DFT results

Formula, Symmetry, Method, Remark, Result
NiBr2, R-3m, optB88-vdW//rev-vdW-DF2, not checked against measurements; open d shells are described poorly without a U, formation energy from the elements (from solid Ni and Br₂ gas) -0.67 eV per atom
tungsten(VI) oxytetrachloride (WOCl₄), I4, rev-vdW-DF2, not checked against measurements; has imaginary modes, formation energy from the elements (from solid W and O₂ gas and Cl₂ gas) -1.36 eV per atom